Simulation summary

Task: estimate the transition-state theory on ωB97M(2)//PBE0-D3(BJ) result for the gas-phase reaction HfCl4 + HF → HfFCl3 + HCl (remark: not checked against measurements; the reactants first form a complex; the barrier from the reactants' complex may be much higher).
Answer: base-10 logarithm of the per-molecule reaction rate in s⁻¹ at 200 °C and p(co-reactant) = 100 Pa 2.8, base-10 logarithm of the per-molecule reaction rate in s⁻¹ at 300 °C and p(co-reactant) = 100 Pa 3.0 and base-10 logarithm of the per-molecule reaction rate in s⁻¹ at 400 °C and p(co-reactant) = 100 Pa 3.0

Q: What does transition-state theory on ωB97M(2)//PBE0-D3(BJ) give for the gas-phase reaction Ru(EtCp)(dmpd) + H2O → Ru(EtCp)(OH) + Hdmpd (dmpd: 2,4-dimethylpentadienyl) (remark: not checked against measurements; the saddle lies below the separated products; the barrier from the reactants' complex may be much higher)?
A: The base-10 logarithm of the per-molecule reaction rate in s⁻¹ at 200 °C and p(co-reactant) = 100 Pa is -12.7, the base-10 logarithm of the per-molecule reaction rate in s⁻¹ at 300 °C and p(co-reactant) = 100 Pa is -8.7 and the base-10 logarithm of the per-molecule reaction rate in s⁻¹ at 400 °C and p(co-reactant) = 100 Pa is -5.9.

Task: estimate the transition-state theory on r2SCAN-D4//PBE0-D3(BJ) result for the gas-phase reaction CdMe2 + H2O → CdMe(OH) + CH4 (remark: not checked against measurements; the barrier from the reactants' complex may be much higher).
Answer: base-10 logarithm of the per-molecule reaction rate in s⁻¹ at 200 °C and p(co-reactant) = 100 Pa -3.5, base-10 logarithm of the per-molecule reaction rate in s⁻¹ at 300 °C and p(co-reactant) = 100 Pa -2.1 and base-10 logarithm of the per-molecule reaction rate in s⁻¹ at 400 °C and p(co-reactant) = 100 Pa -1.2

Task: estimate the transition-state theory on r2SCAN-D4//PBE0-D3(BJ) result for the gas-phase reaction Ge(OEt)4 + NH3 → Ge(NH2)(OEt)3 + EtOH (remark: not checked against measurements; the barrier from the reactants' complex may be much higher).
Answer: base-10 logarithm of the per-molecule reaction rate in s⁻¹ at 200 °C and p(co-reactant) = 100 Pa -4.9, base-10 logarithm of the per-molecule reaction rate in s⁻¹ at 300 °C and p(co-reactant) = 100 Pa -3.6 and base-10 logarithm of the per-molecule reaction rate in s⁻¹ at 400 °C and p(co-reactant) = 100 Pa -2.8

Q: What does transition-state theory on ωB97M(2)//PBE0-D3(BJ) give for the gas-phase reaction NbCl5 + NH3 → NbCl4(NH2) + HCl (remark: not checked against measurements; the barrier from the reactants' complex may be much higher)?
A: The base-10 logarithm of the per-molecule reaction rate in s⁻¹ at 200 °C and p(co-reactant) = 100 Pa is -0.9, the base-10 logarithm of the per-molecule reaction rate in s⁻¹ at 300 °C and p(co-reactant) = 100 Pa is -0.2 and the base-10 logarithm of the per-molecule reaction rate in s⁻¹ at 400 °C and p(co-reactant) = 100 Pa is 0.2.

Task: estimate the transition-state theory on PBE0-D3(BJ) result for the gas-phase reaction TiCl4 + HF → TiFCl3 + HCl (remark: not checked against measurements; the barrier from the reactants' complex may be much higher).
Answer: base-10 logarithm of the per-molecule reaction rate in s⁻¹ at 200 °C and p(co-reactant) = 100 Pa 0.0, base-10 logarithm of the per-molecule reaction rate in s⁻¹ at 300 °C and p(co-reactant) = 100 Pa 0.6 and base-10 logarithm of the per-molecule reaction rate in s⁻¹ at 400 °C and p(co-reactant) = 100 Pa 1.1

Task: estimate the transition-state theory on ωB97M(2)//ωB97M-V result for the gas-phase reaction Sn(iPr-amd)2 + H2O → Sn(OH)(iPr-amd) + HiPr-amd (iPr-amd: N,N'-diisopropylacetamidinato) (remark: not checked against measurements; the saddle lies below the separated products; the reactants first form a complex; the barrier from the reactants' complex may be much higher).
Answer: base-10 logarithm of the per-molecule reaction rate in s⁻¹ at 200 °C and p(co-reactant) = 100 Pa 1.6, base-10 logarithm of the per-molecule reaction rate in s⁻¹ at 300 °C and p(co-reactant) = 100 Pa 1.6 and base-10 logarithm of the per-molecule reaction rate in s⁻¹ at 400 °C and p(co-reactant) = 100 Pa 1.7

Task: estimate the transition-state theory on r2SCAN-D4//PBE0-D3(BJ) result for the gas-phase reaction Al(NEt2)3 + H2O → Al(NEt2)2(OH) + HNEt2 (remark: not checked against measurements; the saddle lies below the separated products; the reactants first form a complex; the barrier from the reactants' complex may be much higher; at the collision or kT/h limit).
Answer: base-10 logarithm of the per-molecule reaction rate in s⁻¹ at 300 °C and p(co-reactant) = 100 Pa 6.9

Q: What does transition-state theory on r2SCAN-D4//PBE0-D3(BJ) give for the gas-phase reaction Co(iPr-amd)2 + HF → CoF(iPr-amd) + HiPr-amd (iPr-amd: N,N'-diisopropylacetamidinato) (remark: not checked against measurements; the saddle lies below the separated products; the reactants first form a complex; the barrier from the reactants' complex may be much higher; at the collision or kT/h limit)?
A: The base-10 logarithm of the per-molecule reaction rate in s⁻¹ at 200 °C and p(co-reactant) = 100 Pa is 6.9.

Q: What does transition-state theory on ωB97M-V//PBE0-D3(BJ) give for the gas-phase reaction Hf(OtBu)4 + H2O → Hf(OH)(OtBu)3 + tBuOH (remark: not checked against measurements; the saddle lies below the separated products; the reactants first form a complex; the barrier from the reactants' complex may be much higher)?
A: The base-10 logarithm of the per-molecule reaction rate in s⁻¹ at 200 °C and p(co-reactant) = 100 Pa is 0.9, the base-10 logarithm of the per-molecule reaction rate in s⁻¹ at 300 °C and p(co-reactant) = 100 Pa is 0.7 and the base-10 logarithm of the per-molecule reaction rate in s⁻¹ at 400 °C and p(co-reactant) = 100 Pa is 0.6.

Q: What does transition-state theory on r2SCAN-D4//PBE0-D3(BJ) give for the gas-phase reaction AlHMe2 + HF → AlHMeF + CH4 (remark: not checked against measurements; the reactants first form a complex; the barrier from the reactants' complex may be much higher)?
A: The base-10 logarithm of the per-molecule reaction rate in s⁻¹ at 300 °C and p(co-reactant) = 100 Pa is 6.5 and the base-10 logarithm of the per-molecule reaction rate in s⁻¹ at 400 °C and p(co-reactant) = 100 Pa is 6.0.

Q: What does transition-state theory on ωB97M(2)//PBE0-D3(BJ) give for the gas-phase reaction ZrBr4 + H2S → ZrBr3(SH) + HBr (remark: not checked against measurements; the barrier from the reactants' complex may be much higher)?
A: The base-10 logarithm of the per-molecule reaction rate in s⁻¹ at 200 °C and p(co-reactant) = 100 Pa is -4.7, the base-10 logarithm of the per-molecule reaction rate in s⁻¹ at 300 °C and p(co-reactant) = 100 Pa is -3.3 and the base-10 logarithm of the per-molecule reaction rate in s⁻¹ at 400 °C and p(co-reactant) = 100 Pa is -2.3.

Task: estimate the transition-state theory on PBE0-D3(BJ) result for the gas-phase reaction WOCl4 + SiH4 → W(O)HCl3 + SiH3Cl (remark: not checked against measurements).
Answer: base-10 logarithm of the per-molecule reaction rate in s⁻¹ at 200 °C and p(co-reactant) = 100 Pa -5.4, base-10 logarithm of the per-molecule reaction rate in s⁻¹ at 300 °C and p(co-reactant) = 100 Pa -4.0 and base-10 logarithm of the per-molecule reaction rate in s⁻¹ at 400 °C and p(co-reactant) = 100 Pa -2.9

Task: estimate the transition-state theory on PBE0-D3(BJ) result for the gas-phase reaction Rh(acac)3 + NH3 → Rh(NH2)(acac)2 + Hacac (acac: acetylacetonato) (remark: not checked against measurements; the saddle lies below the separated products; a lower saddle may have been missed; the barrier from the reactants' complex may be much higher).
Answer: base-10 logarithm of the per-molecule reaction rate in s⁻¹ at 200 °C and p(co-reactant) = 100 Pa -8.7, base-10 logarithm of the per-molecule reaction rate in s⁻¹ at 300 °C and p(co-reactant) = 100 Pa -6.6 and base-10 logarithm of the per-molecule reaction rate in s⁻¹ at 400 °C and p(co-reactant) = 100 Pa -5.1

Task: estimate the transition-state theory on PBE0-D3(BJ) result for the gas-phase reaction VMe4 + H2O → VMe3(OH) + CH4 (remark: not checked against measurements; the barrier from the reactants' complex may be much higher).
Answer: base-10 logarithm of the per-molecule reaction rate in s⁻¹ at 200 °C and p(co-reactant) = 100 Pa -0.6, base-10 logarithm of the per-molecule reaction rate in s⁻¹ at 300 °C and p(co-reactant) = 100 Pa -0.1 and base-10 logarithm of the per-molecule reaction rate in s⁻¹ at 400 °C and p(co-reactant) = 100 Pa 0.2

Task: estimate the transition-state theory on ωB97M-V//PBE0-D3(BJ) result for the gas-phase reaction RuF3 + NH3 → RuF2(NH2) + HF (remark: not checked against measurements; the saddle lies below the separated products; unsure, as CCSD(T) disagrees; a ground state's spin is unsure; the reactants first form a complex; the products need a change of spin; the barrier from the reactants' complex may be much higher; at the collision or kT/h limit).
Answer: base-10 logarithm of the per-molecule reaction rate in s⁻¹ at 200 °C and p(co-reactant) = 100 Pa 7.0

Task: estimate the transition-state theory on ωB97M(2)//PBE0-D3(BJ) result for the gas-phase reaction TaBr5 + H2 → TaHBr4 + HBr (remark: not checked against measurements).
Answer: base-10 logarithm of the per-molecule reaction rate in s⁻¹ at 200 °C and p(co-reactant) = 100 Pa -8.4, base-10 logarithm of the per-molecule reaction rate in s⁻¹ at 300 °C and p(co-reactant) = 100 Pa -6.3 and base-10 logarithm of the per-molecule reaction rate in s⁻¹ at 400 °C and p(co-reactant) = 100 Pa -4.8

Task: estimate the transition-state theory on ωB97M-V//PBE0-D3(BJ) result for the gas-phase reaction Ru(allyl)2(cod) + NH3 → Ru(allyl)(NH2)(cod) + propene (cod: 1,5-cyclooctadiene) (remark: not checked against measurements; the barrier from the reactants' complex may be much higher).
Answer: base-10 logarithm of the per-molecule reaction rate in s⁻¹ at 200 °C and p(co-reactant) = 100 Pa -14.2, base-10 logarithm of the per-molecule reaction rate in s⁻¹ at 300 °C and p(co-reactant) = 100 Pa -11.2 and base-10 logarithm of the per-molecule reaction rate in s⁻¹ at 400 °C and p(co-reactant) = 100 Pa -9.0

Task: estimate the transition-state theory on r2SCAN-D4//PBE0-D3(BJ) result for the gas-phase reaction Ru(EtCp)(dmpd) + H2O → Ru(dmpd)(OH) + EtCpH (dmpd: 2,4-dimethylpentadienyl) (remark: not checked against measurements; the saddle lies below the separated products; the barrier from the reactants' complex may be much higher).
Answer: base-10 logarithm of the per-molecule reaction rate in s⁻¹ at 200 °C and p(co-reactant) = 100 Pa -12.8, base-10 logarithm of the per-molecule reaction rate in s⁻¹ at 300 °C and p(co-reactant) = 100 Pa -10.2 and base-10 logarithm of the per-molecule reaction rate in s⁻¹ at 400 °C and p(co-reactant) = 100 Pa -8.4

Task: estimate the transition-state theory on ωB97M(2)//PBE0-D3(BJ) result for the gas-phase reaction Si(nPr)Cl3 + H2O → Si(nPr)Cl2(OH) + HCl (remark: not checked against measurements; the barrier from the reactants' complex may be much higher).
Answer: base-10 logarithm of the per-molecule reaction rate in s⁻¹ at 200 °C and p(co-reactant) = 100 Pa -7.1, base-10 logarithm of the per-molecule reaction rate in s⁻¹ at 300 °C and p(co-reactant) = 100 Pa -5.5 and base-10 logarithm of the per-molecule reaction rate in s⁻¹ at 400 °C and p(co-reactant) = 100 Pa -4.4

Task: estimate the transition-state theory on ωB97M(2)//PBE0-D3(BJ) result for the gas-phase reaction SiH2I2 + NH3 → SiHI2(NH2) + H2 (remark: not checked against measurements; the barrier from the reactants' complex may be much higher).
Answer: base-10 logarithm of the per-molecule reaction rate in s⁻¹ at 200 °C and p(co-reactant) = 100 Pa -14.1, base-10 logarithm of the per-molecule reaction rate in s⁻¹ at 300 °C and p(co-reactant) = 100 Pa -11.1 and base-10 logarithm of the per-molecule reaction rate in s⁻¹ at 400 °C and p(co-reactant) = 100 Pa -9.0

Q: What does transition-state theory on r2SCAN-D4//PBE0-D3(BJ) give for the gas-phase reaction Ti(C5Me5)(OMe)3 + H2O → Ti(OH)(OMe)3 + C5Me5H (remark: not checked against measurements; the barrier from the reactants' complex may be much higher)?
A: The base-10 logarithm of the per-molecule reaction rate in s⁻¹ at 200 °C and p(co-reactant) = 100 Pa is -7.6, the base-10 logarithm of the per-molecule reaction rate in s⁻¹ at 300 °C and p(co-reactant) = 100 Pa is -5.8 and the base-10 logarithm of the per-molecule reaction rate in s⁻¹ at 400 °C and p(co-reactant) = 100 Pa is -4.6.

Task: estimate the transition-state theory on PBE0-D3(BJ) result for the gas-phase reaction Ir(acac)3 + H2 → IrH(acac)2 + Hacac (acac: acetylacetonato) (remark: not checked against measurements; oxidative addition wasn't searched).
Answer: base-10 logarithm of the per-molecule reaction rate in s⁻¹ at 200 °C and p(co-reactant) = 100 Pa -13.7, base-10 logarithm of the per-molecule reaction rate in s⁻¹ at 300 °C and p(co-reactant) = 100 Pa -10.4 and base-10 logarithm of the per-molecule reaction rate in s⁻¹ at 400 °C and p(co-reactant) = 100 Pa -8.0

Q: What does transition-state theory on ωB97M(2)//PBE0-D3(BJ) give for the gas-phase reaction Ge(dmamp)2 + NH3 → Ge(NH2)(dmamp) + Hdmamp (dmamp: 1-dimethylamino-2-methyl-2-propoxo) (remark: not checked against measurements; the barrier from the reactants' complex may be much higher)?
A: The base-10 logarithm of the per-molecule reaction rate in s⁻¹ at 200 °C and p(co-reactant) = 100 Pa is -8.2, the base-10 logarithm of the per-molecule reaction rate in s⁻¹ at 300 °C and p(co-reactant) = 100 Pa is -6.4 and the base-10 logarithm of the per-molecule reaction rate in s⁻¹ at 400 °C and p(co-reactant) = 100 Pa is -5.1.

Task: estimate the transition-state theory on ωB97M(2)//PBE0-D3(BJ) result for the gas-phase reaction AsH3 + H2O → AsH2(OH) + H2 (remark: not checked against measurements; the barrier from the reactants' complex may be much higher).
Answer: base-10 logarithm of the per-molecule reaction rate in s⁻¹ at 200 °C and p(co-reactant) = 100 Pa -24.8, base-10 logarithm of the per-molecule reaction rate in s⁻¹ at 300 °C and p(co-reactant) = 100 Pa -19.9 and base-10 logarithm of the per-molecule reaction rate in s⁻¹ at 400 °C and p(co-reactant) = 100 Pa -16.4

Q: What does transition-state theory on PBE0-D3(BJ) give for the gas-phase reaction NiCl2 + NH3 → NiCl(NH2) + HCl (remark: not checked against measurements; the saddle lies below the separated products; the barrier from the reactants' complex may be much higher)?
A: The base-10 logarithm of the per-molecule reaction rate in s⁻¹ at 200 °C and p(co-reactant) = 100 Pa is -3.0, the base-10 logarithm of the per-molecule reaction rate in s⁻¹ at 300 °C and p(co-reactant) = 100 Pa is -1.7 and the base-10 logarithm of the per-molecule reaction rate in s⁻¹ at 400 °C and p(co-reactant) = 100 Pa is -0.7.

Q: What does transition-state theory on PBE0-D3(BJ) give for the gas-phase reaction SiPh(OMe)3 + HF → SiPhF(OMe)2 + MeOH (remark: not checked against measurements; the barrier from the reactants' complex may be much higher)?
A: The base-10 logarithm of the per-molecule reaction rate in s⁻¹ at 200 °C and p(co-reactant) = 100 Pa is -3.8, the base-10 logarithm of the per-molecule reaction rate in s⁻¹ at 300 °C and p(co-reactant) = 100 Pa is -2.8 and the base-10 logarithm of the per-molecule reaction rate in s⁻¹ at 400 °C and p(co-reactant) = 100 Pa is -2.1.

Task: estimate the transition-state theory on ωB97M(2)//PBE0-D3(BJ) result for the gas-phase reaction ZrCl4 + H2S → ZrCl3(SH) + HCl (remark: not checked against measurements; the barrier from the reactants' complex may be much higher).
Answer: base-10 logarithm of the per-molecule reaction rate in s⁻¹ at 200 °C and p(co-reactant) = 100 Pa -4.3, base-10 logarithm of the per-molecule reaction rate in s⁻¹ at 300 °C and p(co-reactant) = 100 Pa -2.9 and base-10 logarithm of the per-molecule reaction rate in s⁻¹ at 400 °C and p(co-reactant) = 100 Pa -2.0

Task: estimate the transition-state theory on PBE0-D3(BJ) result for the gas-phase reaction MoF4 + H2 → MoHF3 + HF (remark: not checked against measurements; oxidative addition wasn't searched).
Answer: base-10 logarithm of the per-molecule reaction rate in s⁻¹ at 200 °C and p(co-reactant) = 100 Pa -8.7, base-10 logarithm of the per-molecule reaction rate in s⁻¹ at 300 °C and p(co-reactant) = 100 Pa -6.4 and base-10 logarithm of the per-molecule reaction rate in s⁻¹ at 400 °C and p(co-reactant) = 100 Pa -4.7

Task: estimate the transition-state theory on ωB97M-V//PBE0-D3(BJ) result for the gas-phase reaction ZrEt4 + H2S → ZrEt3(SH) + C2H6 (remark: not checked against measurements; the barrier from the reactants' complex may be much higher).
Answer: base-10 logarithm of the per-molecule reaction rate in s⁻¹ at 200 °C and p(co-reactant) = 100 Pa 0.2, base-10 logarithm of the per-molecule reaction rate in s⁻¹ at 300 °C and p(co-reactant) = 100 Pa 0.4 and base-10 logarithm of the per-molecule reaction rate in s⁻¹ at 400 °C and p(co-reactant) = 100 Pa 0.6

Q: What does transition-state theory on PBE0-D3(BJ) give for the gas-phase reaction SiH3(NiPr2) + NH3 → SiH3(NH2) + HNiPr2 (remark: not checked against measurements; the barrier from the reactants' complex may be much higher)?
A: The base-10 logarithm of the per-molecule reaction rate in s⁻¹ at 200 °C and p(co-reactant) = 100 Pa is -10.3, the base-10 logarithm of the per-molecule reaction rate in s⁻¹ at 300 °C and p(co-reactant) = 100 Pa is -8.3 and the base-10 logarithm of the per-molecule reaction rate in s⁻¹ at 400 °C and p(co-reactant) = 100 Pa is -6.8.

Task: estimate the transition-state theory on CCSD(T)//PBE0-D3(BJ) result for the gas-phase reaction Sn(OEt)4 + H2S → Sn(OEt)3(SH) + EtOH (remark: not checked against measurements; the barrier from the reactants' complex may be much higher).
Answer: base-10 logarithm of the per-molecule reaction rate in s⁻¹ at 200 °C and p(co-reactant) = 100 Pa 0.7, base-10 logarithm of the per-molecule reaction rate in s⁻¹ at 300 °C and p(co-reactant) = 100 Pa 0.9 and base-10 logarithm of the per-molecule reaction rate in s⁻¹ at 400 °C and p(co-reactant) = 100 Pa 1.1